PET-OMat-S (machine-learned potential) run on InGa2Al3P6 (Cm), Zn substituting for Ga, 1 in 6 finished: ΔE_sub = 0.63 eV